Simulation summary

layered hexagonal (held flat) Al0.67Sc0.33N with Mg on 4.17% of the cation sites and Ti on 4.17% of the cation sites (stress-free, one quasi-random Al28Sc16Ti2Mg2N48 cell) was studied in r²SCAN+rVV10, where its effective coordination number of Mg equals 4.7, its mean bond length of Mg equals 2.115 Å, its effective coordination number of N equals 4.6 and its mean bond length of N equals 2.022 Å.

layered hexagonal (held flat) AlN with Mg on 12.5% of the cation sites and Zr on 12.5% of the cation sites, with the dopants filling adjacent basal planes in turn (supercell of Al36Mg6Zr6N48, σij = 0 for all components) was studied in r²SCAN+rVV10, where its effective coordination number of Mg equals 4.3, its mean bond length of Mg equals 2.001 Å, its effective coordination number of Al equals 4.7, its mean bond length of Al equals 1.990 Å, its effective coordination number of Zr equals 4.6 and its mean bond length of Zr equals 2.048 Å.

Within r²SCAN+rVV10, ZrO2, antipolar o-phase (Pbca), Mg on 3.12% of cation sites, 1.56% of O sites vacant for charge compensation and another 1.56% of O sites vacant without compensation (zero external stress, random alloy modelled by one Zr31MgO62 SQS) is found to have an effective coordination number of Mg of 5.9, a mean bond length of Mg of 2.129 Å, an effective coordination number of Zr of 6.6, a mean bond length of Zr of 2.144 Å, an effective coordination number of O of 3.4 and a mean bond length of O of 2.143 Å.

Mg-doped m-ZrO2 (space group P21/c), 3.12 cat.% Mg, with 1.56% compensating and 3.12% uncompensated vacancies on the O sites (zero external stress, random alloy modelled by one Zr31MgO61 SQS) was studied in r²SCAN+rVV10, where its effective coordination number of Mg equals 5.7, its mean bond length of Mg equals 2.112 Å, its effective coordination number of Zr equals 6.4, its mean bond length of Zr equals 2.136 Å, its effective coordination number of O equals 3.4 and its mean bond length of O equals 2.137 Å.